Computed values

formula, symmetry, case, method, remark, E_surf [J/m²]
ZrV17B36, P6/mmm, (10-13) surface, DFT (PBEsol), -, 3.06
MgVP4O12, C2/c, (11-1) surface, r2SCAN+U, -, 0.87
Al₃O₄(OH), "C2, No. 5", (111̄) slab, r2SCAN meta-GGA, may be polar, 1.81
W2C, Pnnm, (210) surface, r2SCAN meta-GGA, -, 2.93